Calculated properties

In6N2P3As (Cm)
functional: r²SCAN
lattice parameter a: 6.858 Å
cell parameter along the b axis: 11.96 Å
unit-cell parameter c: 6.891 Å